[rVV10] Mo₄SSe₄Te₃ (space group Pm, #6): length of lattice vector a = 5.906 angstrom, b lattice parameter = 3.427 angstrom, c = 13.63 angstrom, crystal density = 6.712 g cm⁻³, average nearest-neighbor distance = 2.583 angstrom, lattice parameter β (conventional cell) = 91.62 °
[PBE] Ba₂TiSnO₆ (space group P4/mmm, #123), (110) biaxial strain, ε = -1%: length of lattice vector a = 4.111 angstrom, c = 8.115 angstrom, crystal density = 6.506 g cm⁻³, average nearest-neighbor distance = 2.182 angstrom, shortest Ti–X distance (X in the first shell) = 1.951 angstrom, largest Ti–ligand distance in the first coordination shell = 2.055 angstrom
[LDA] Pb₂HfTiO₆ (space group P4mm, #99), (001) biaxial strain, ε = +1.5%: length of lattice vector a = 5.670 angstrom, c = 4.083 angstrom, crystal density = 9.319 g cm⁻³, average nearest-neighbor distance = 2.043 angstrom, shortest O–X distance (X in the first shell) = 1.768 angstrom, largest O–ligand distance in the first coordination shell = 2.111 angstrom
[rVV10] MoPBr (space group P6̄m2, #187): length of lattice vector a = 3.299 angstrom, c = 12.54 angstrom, crystal density = 5.812 g cm⁻³, average nearest-neighbor distance = 2.576 angstrom
[PBE+D3(BJ)] AlVAs2I2 (space group Cm): length of lattice vector a = 15.08 angstrom, b lattice parameter = 3.691 angstrom, c = 6.028 angstrom, crystal density = 5.126 g cm⁻³, average nearest-neighbor distance = 2.559 angstrom, lattice parameter β (conventional cell) = 111.6 °
[PBE] Li₂CdSiO₄ (space group C222₁, #20): length of lattice vector a = 7.488 angstrom, b lattice parameter = 8.088 angstrom, c = 6.389 angstrom, crystal density = 3.748 g cm⁻³, average nearest-neighbor distance = 1.802 angstrom, shortest Cd–X distance (X in the first shell) = 2.169 angstrom
[PBE] La3YO6 (space group R-3), -3% biaxial strain in the (0001) plane: length of lattice vector a = 9.861 angstrom, c = 12.27 angstrom, crystal density = 5.801 g cm⁻³, average nearest-neighbor distance = 2.301 angstrom, shortest O–X distance (X in the first shell) = 2.269 angstrom, largest O–ligand distance in the first coordination shell = 2.545 angstrom
[PBE] Cr₂Al₅Sn (space group C2/m, #12): length of lattice vector a = 16.21 angstrom, b lattice parameter = 3.830 angstrom, c = 8.286 angstrom, lattice parameter β (conventional cell) = 102.5 °
[PBEsol] TiTaW₂ (space group P3̄m1, #164), -1% uniaxial strain parallel to [112̄0]: length of lattice vector a = 4.504 angstrom, c = 11.05 angstrom, crystal density = 15.42 g cm⁻³, average nearest-neighbor distance = 2.709 angstrom, shortest Ta–X distance (X in the first shell) = 2.706 angstrom, largest Ta–ligand distance in the first coordination shell = 3.187 angstrom
[PBE+D3(BJ)] ordered SnS₁.₅Se₀.₅ (space group P3m1, #156): length of lattice vector a = 3.709 angstrom, c = 11.71 angstrom, crystal density = 4.909 g cm⁻³, average nearest-neighbor distance = 2.612 angstrom
[PBE] MoSiC2 (space group R3m): length of lattice vector a = 3.112 angstrom, c = 16.76 angstrom, crystal density = 5.249 g cm⁻³, average nearest-neighbor distance = 1.936 angstrom
[r²SCAN] Cu4ICl3 (space group P-43m): length of lattice vector a = 5.530 angstrom, crystal density = 4.787 g cm⁻³, average nearest-neighbor distance = 2.371 angstrom
[PBE+D3(BJ)] TiMoSe₄ (space group P6̄m2, #187), +1.5% uniaxial strain parallel to [0001]: length of lattice vector a = 3.352 angstrom, c = 12.69 angstrom, crystal density = 6.183 g cm⁻³, average nearest-neighbor distance = 2.540 angstrom, shortest Mo–X distance (X in the first shell) = 2.542 angstrom, largest Mo–ligand distance in the first coordination shell = 2.542 angstrom
[PBEsol] TaNbCN (space group Pmm2), +1.2% biaxial strain in the (010) plane: length of lattice vector a = 2.886 angstrom, b lattice parameter = 2.956 angstrom, c = 5.222 angstrom, crystal density = 11.18 g cm⁻³, average nearest-neighbor distance = 2.233 angstrom, shortest N–X distance (X in the first shell) = 2.236 angstrom
[PBE] ordered Mg₀.₅Cd₀.₅Se (space group P3m1, #156): length of lattice vector a = 4.321 angstrom, c = 7.010 angstrom, crystal density = 4.318 g cm⁻³, average nearest-neighbor distance = 2.623 angstrom
[PBE] ordered Hf₀.₇₅Ti₀.₂₅Se₂, 2D form: length of lattice vector a = 7.471 angstrom, average nearest-neighbor distance = 2.638 angstrom, vertical distance between the top and bottom atoms = 3.196 angstrom, shortest Hf–X distance (X in the first shell) = 2.684 angstrom, largest Hf–ligand distance in the first coordination shell = 2.684 angstrom
[LDA] MnMoO4 (space group Cmmm), -0.5% biaxial strain in the (010) plane: length of lattice vector a = 6.353 angstrom, b lattice parameter = 6.568 angstrom, c = 2.769 angstrom, crystal density = 6.177 g cm⁻³, average nearest-neighbor distance = 1.879 angstrom, shortest Mo–X distance (X in the first shell) = 1.915 angstrom; vs experiment: unstrained MnMoO4 (α, C2/m): density 4.05 g/cm³ (297 K, pycnometry)
[r²SCAN] trirutile magnesium antimonate: length of lattice vector a = 4.664 angstrom, c = 9.261 angstrom, crystal density = 5.999 g cm⁻³, average nearest-neighbor distance = 1.991 angstrom; vs experiment: a = 4.68, c = 9.21 Å (bystromite, natural mineral), density 5.99 g/cm³ (byströmite, calculated from X-ray cell)
[PBEsol] Co₂HfGa₂ (space group I4/mmm, #139), +1% uniaxial strain parallel to [001]: length of lattice vector a = 3.817 angstrom, c = 9.736 angstrom, crystal density = 10.20 g cm⁻³, average nearest-neighbor distance = 2.415 angstrom, shortest Hf–X distance (X in the first shell) = 2.947 angstrom, largest Hf–ligand distance in the first coordination shell = 3.093 angstrom
[PBE] MgZnSi₂N₄ (space group P2₁, #4): length of lattice vector a = 5.290 angstrom, b lattice parameter = 5.059 angstrom, c = 6.397 angstrom, crystal density = 3.916 g cm⁻³, average nearest-neighbor distance = 1.832 angstrom, lattice parameter β (conventional cell) = 90.01 °
[PBEsol] PbSn4Se5 (space group I4/mmm), +1.2% biaxial strain in the (001) plane: length of lattice vector a = 4.277 angstrom, c = 29.84 angstrom, crystal density = 6.551 g cm⁻³, average nearest-neighbor distance = 2.964 angstrom, shortest Sn–X distance (X in the first shell) = 2.944 angstrom, largest Sn–ligand distance in the first coordination shell = 3.025 angstrom
[PBE+U] LiCrAs2O7 (space group C2): length of lattice vector a = 6.753 angstrom, b lattice parameter = 8.398 angstrom, c = 4.794 angstrom, lattice parameter β (conventional cell) = 103.9 °
[r²SCAN] TiNbC2 (space group R-3m): length of lattice vector a = 3.121 angstrom, c = 15.26 angstrom, crystal density = 6.380 g cm⁻³, average nearest-neighbor distance = 2.197 angstrom, shortest C–X distance (X in the first shell) = 2.190 angstrom, largest C–ligand distance in the first coordination shell = 2.221 angstrom
[PBEsol] Hf₃WO₈ (space group Pmmm, #47), (001) biaxial strain, ε = +2%: length of lattice vector a = 3.609 angstrom, b lattice parameter = 5.059 angstrom, c = 6.950 angstrom, crystal density = 11.09 g cm⁻³, average nearest-neighbor distance = 2.153 angstrom, shortest O–X distance (X in the first shell) = 2.140 angstrom